Relaxed structures from a DFT study of interstitial N in GaAl3P4 (P-43m)

They can include metastable forms and reference structures, such as a clean host or a free molecule. Learned potentials proposed many of the starting structures, and made any amorphous part.

A periodic cell (Al18Ga6NP24, charge +3), relaxed in DD-RSH-CAM with forces of up to 0.28 eV/Å left:
49
Lattice="-5.4726 -5.4726 5.4726 -5.4726 5.4726 5.4726 -5.4726 0 -10.9453" pbc="T T T"
Al -8.211 0.096 -8.204
P -6.68 1.411 -7
Ga -5.467 0.095 -5.464
Al -8.102 2.638 -5.549
Al -8.372 -2.265 -5.335
N -9.5 -3.311 -4.202
P -9.516 1.321 -4.17
P -12.31 -1.303 -4.061
P -6.792 -1.226 -4.027
Al -10.624 2.993 -3.058
Al -10.769 -2.663 -2.915
Al -5.476 -2.725 -2.744
Al -2.755 -0.011 -2.719
Al -8.182 0.076 -2.648
Al -5.39 2.635 -2.638
P -6.861 -4.086 -1.386
P -4.126 -1.371 -1.359
P -9.589 -1.323 -1.384
P -6.827 1.384 -1.289
P -9.62 4.047 -1.278
P -12.912 1.182 -0.754
Al -8.228 -2.707 -0.005
Ga -5.48 -0.029 0.036
Ga -10.962 -0.058 0.102
Al -8.198 2.685 0.076
P -14.428 0.723 0.821
P -9.524 -4.097 1.376
P -12.236 -1.556 1.402
P -6.861 -1.389 1.383
P -1.481 -1.437 1.422
P -9.61 1.355 1.394
P -4.1 1.386 1.354
P -6.869 4.114 1.39
Al -5.484 -2.73 2.734
Al -8.239 -0.032 2.73
Al -5.555 2.663 2.682
Al -13.425 -0.337 2.981
P -4.188 -1.226 4.031
P -6.861 -4.065 4.128
P -9.574 -1.368 4.125
P -6.928 1.391 4.073
P -4.112 3.952 4.08
Ga -5.772 5.153 5.215
Ga -5.575 0.072 5.435
Al -8.301 2.68 5.45
Al -8.217 -2.685 5.525
Ga -10.957 -0.021 5.487
P -9.611 1.352 6.876
Al -8.311 -0.03 8.255

A periodic cell (Al18Ga6NP24, charge -2, net moment 1 μB), relaxed in DD-RSH-CAM with forces of up to 0.25 eV/Å left:
49
Lattice="-5.4726 -5.4726 5.4726 -5.4726 5.4726 5.4726 -5.4726 0 -10.9453" pbc="T T T"
P -6.877 1.181 -6.813
Al -7.996 2.99 -5.706
Ga -10.897 0.094 -5.506
Ga -10.992 -5.388 -5.395
Al -8.28 -2.721 -5.398
Ga -5.499 -0.071 -5.433
P -9.501 1.494 -4.172
P -4.152 1.39 -4.081
P -9.697 -3.975 -3.977
P -6.89 -1.37 -4.023
Al -10.928 2.749 -2.761
Al -5.51 -2.722 -2.679
Al -2.776 0.013 -2.723
Al -8.263 0.077 -2.745
Al -5.521 2.776 -2.708
Al -11.27 -2.497 -2.502
Al -13.444 -0.223 -2.484
N -12.47 -1.482 -1.478
P -9.576 4.107 -1.364
P -6.869 -4.072 -1.3
P -4.12 -1.362 -1.335
P -9.548 -1.297 -1.324
P -6.86 1.388 -1.344
P -12.313 1.51 -1.312
Al -8.24 -2.692 0.036
Ga -10.989 0.05 0.035
Ga -5.487 0.023 0.036
Al -8.233 2.753 0.008
P -6.852 -1.364 1.414
P -1.404 -1.378 1.372
P -9.584 1.42 1.421
P -4.108 1.41 1.401
P -6.892 4.134 1.36
P -12.346 -1.282 1.492
Al -5.464 -2.772 2.737
Al -2.771 -0.055 2.743
Al -5.544 2.776 2.734
Al -8.235 0.011 2.758
Al -13.754 0.097 2.774
P -6.897 -4.085 4.095
P -4.136 -1.386 4.105
P -9.626 -1.344 4.108
P -6.886 1.402 4.083
P -4.306 4.146 4.121
Al -8.242 -2.699 5.436
Ga -10.921 0.059 5.546
Al -8.25 2.708 5.517
P -6.849 -1.313 6.647
P -9.495 1.318 6.956

A periodic cell (Al18Ga6NP24, charge +1, net moment 2 μB), relaxed in DD-RSH-CAM with forces of up to 0.28 eV/Å left:
49
Lattice="-5.4726 -5.4726 5.4726 -5.4726 5.4726 5.4726 -5.4726 0 -10.9453" pbc="T T T"
P -6.896 1.356 -6.784
Al -8.003 -2.56 -5.728
Ga -10.918 -0.028 -5.473
Ga -5.518 -0.007 -5.418
Al -8.222 2.775 -5.435
P -9.616 -4.071 -4.782
P -12.165 -1.516 -4.093
P -9.552 1.357 -4.118
P -6.875 -1.398 -4.047
N -9.58 -4.101 -3.157
Al -13.591 -0.072 -2.815
Al -2.804 -0.003 -2.8
Al -10.892 2.744 -2.787
Al -8.236 0.009 -2.706
Al -10.847 -2.828 -2.53
P -12.249 1.342 -1.461
P -4.1 -1.379 -1.383
P -6.858 1.382 -1.376
P -6.821 -4.068 -1.281
P -9.567 -1.329 -1.281
P -9.627 4.074 -1.303
Ga -5.482 -0.009 -0.032
Al -8.216 2.716 0.02
Al -8.205 -2.708 0.063
Ga -10.975 0.028 0.064
P -4.106 1.383 1.301
P -9.644 -4.055 1.378
P -6.827 -1.351 1.393
P -1.369 -1.367 1.361
P -12.457 -1.235 1.435
P -9.569 1.367 1.405
P -6.857 4.094 1.37
Al -5.432 -2.751 2.674
Al -11.021 -2.667 2.738
Al -2.734 0.071 2.67
Al -5.487 2.687 2.688
Al -8.204 -0.003 2.761
Al -10.944 2.71 2.763
Al -13.786 0.107 2.955
P -6.892 -4.084 3.982
P -4.087 -1.325 4.004
P -9.568 -1.384 4.101
P -6.824 1.354 4.113
Ga -5.67 5.268 5.172
Al -8.177 -2.739 5.453
Ga -10.923 -0.028 5.489
Al -8.207 2.723 5.453
P -9.517 1.329 6.835
P -9.532 -1.432 9.472

A periodic cell (Al18Ga6NP24, charge +1), relaxed in DD-RSH-CAM:
49
Lattice="-5.4726 -5.4726 5.4726 -5.4726 5.4726 5.4726 -5.4726 0 -10.9453" pbc="T T T"
P -6.87 1.366 -6.783
Al -8.09 -2.507 -5.722
Ga -10.922 -0.015 -5.49
Ga -5.524 -0.017 -5.403
Al -8.221 2.767 -5.436
P -9.59 -4.075 -4.779
P -12.141 -1.528 -4.107
P -9.576 1.364 -4.106
P -4.165 1.415 -4.086
P -6.901 -1.396 -4.042
N -9.572 -4.104 -3.194
Al -13.589 -0.093 -2.819
Al -2.789 -0.001 -2.782
Al -10.933 2.742 -2.762
Al -8.248 0.016 -2.7
Al -10.792 -2.823 -2.515
P -4.107 -1.385 -1.388
P -12.307 1.335 -1.417
P -6.867 1.383 -1.374
P -6.843 -4.084 -1.284
P -9.57 -1.307 -1.256
P -9.645 4.047 -1.282
Ga -5.477 -0.008 -0.042
Al -8.223 2.707 0.033
Al -8.204 -2.706 0.068
Ga -10.992 0.032 0.088
P -4.09 1.382 1.279
P -6.816 -1.352 1.387
P -12.473 -1.242 1.45
P -9.581 1.37 1.419
P -6.864 4.095 1.369
Al -2.7 0.094 2.644
Al -5.423 -2.752 2.667
Al -11.021 -2.671 2.749
Al -5.49 2.67 2.659
Al -8.2 -0.005 2.753
Al -10.967 2.708 2.766
Al -13.838 0.092 2.974
P -6.851 -4.094 4.002
P -4.097 -1.268 3.951
P -4.043 3.987 3.955
P -9.561 -1.376 4.096
P -6.83 1.359 4.101
Ga -5.557 5.27 5.194
Al -8.167 -2.739 5.435
Al -8.198 2.733 5.448
Ga -10.926 -0.029 5.489
P -9.506 1.325 6.824
P -6.821 4.116 6.815

A periodic cell (Al18Ga6NP24, charge +2, atomic moments summing to 0.6 μB), relaxed in r2SCAN with forces of up to 0.12 eV/Å left:
49
Lattice="-5.4726 -5.4726 5.4726 -5.4726 5.4726 5.4726 -5.4726 0 -10.9453" pbc="T T T"
P -6.92 1.327 -6.717
Al -8.084 -2.544 -5.697
Ga -10.792 -0.062 -5.539
Ga -5.528 -0.049 -5.397
Al -8.213 2.757 -5.372
P -10.064 -3.631 -4.717
P -11.649 -2.026 -4.37
P -9.581 1.339 -4.084
P -4.188 1.396 -4.102
P -6.895 -1.417 -4.036
N -9.618 -4.067 -3.196
Al -2.834 -0.069 -2.858
Al -10.916 2.764 -2.773
Al -8.225 0.002 -2.691
Al -13.924 0.263 -2.487
Al -10.781 -2.874 -2.281
P -4.105 -1.388 -1.376
P -12.241 1.36 -1.367
P -6.842 1.37 -1.372
P -6.847 -4.101 -1.283
P -9.629 4.087 -1.313
P -9.529 -1.288 -1.197
Ga -5.452 0.009 -0.034
Al -8.217 2.705 -0.003
Al -8.184 -2.727 0.095
Ga -10.958 0.007 0.137
P -4.074 1.402 1.3
P -6.819 -1.311 1.368
P -9.575 1.392 1.417
P -6.844 4.055 1.356
P -12.45 -1.241 1.463
Al -5.457 -2.715 2.628
Al -2.668 0.099 2.622
Al -5.484 2.671 2.695
Al -10.994 -2.68 2.763
Al -8.196 0.01 2.752
Al -10.966 2.699 2.788
Al -13.832 0.134 2.889
P -6.903 -4.143 3.853
P -4.028 -1.308 3.89
P -9.529 -1.374 4.119
P -6.795 1.311 4.144
P -4.074 4.028 4.063
Ga -5.651 5.364 5.167
Al -8.136 -2.835 5.368
Al -8.162 2.748 5.434
Ga -10.952 -0.067 5.468
P -9.55 1.357 6.771
P -6.794 4.143 6.793

A periodic cell (Al18Ga6NP24, atomic moments summing to 0.5 μB), relaxed in r2SCAN with forces of up to 0.13 eV/Å left:
49
Lattice="-5.4726 -5.4726 5.4726 -5.4726 5.4726 5.4726 -5.4726 0 -10.9453" pbc="T T T"
P -6.805 -1.343 -9.568
Al -8.18 0.072 -8.233
P -6.899 1.374 -6.724
Al -8.091 -2.614 -5.659
Ga -10.904 -0.029 -5.434
Ga -5.546 -0.03 -5.388
Al -8.238 2.782 -5.397
P -9.615 -4.065 -4.683
P -9.555 1.362 -4.069
P -4.186 1.393 -4.067
P -12.155 -1.505 -4.044
P -6.894 -1.416 -4.014
N -9.565 -4.101 -3.037
Al -2.797 -0.002 -2.76
Al -5.49 -2.765 -2.655
Al -13.586 -0.073 -2.745
Al -8.249 -0.01 -2.661
Al -10.893 2.753 -2.733
Al -5.548 2.795 -2.69
Al -10.811 -2.855 -2.472
P -12.244 1.361 -1.413
P -4.106 -1.373 -1.342
P -6.865 1.365 -1.33
P -6.804 -4.093 -1.209
P -9.583 -1.315 -1.207
P -9.615 4.06 -1.235
Ga -5.473 -0.007 0.014
Al -8.209 -2.718 0.102
Ga -10.993 0.038 0.111
Al -8.222 2.699 0.078
P -4.089 1.377 1.337
P -6.821 -1.352 1.427
P -6.849 4.088 1.406
P -12.461 -1.237 1.492
P -9.585 1.358 1.462
Al -5.431 -2.753 2.729
Al -5.474 2.68 2.726
Al -8.201 -0.005 2.803
Al -13.809 0.124 3.019
P -6.888 -4.105 4.015
P -4.08 -1.3 4.025
P -4.075 4.032 4.031
P -9.562 -1.385 4.146
P -6.819 1.349 4.156
Ga -5.563 5.358 5.262
Al -8.154 -2.746 5.486
Ga -10.901 -0.027 5.548
Al -8.187 2.738 5.498
P -9.502 1.333 6.88
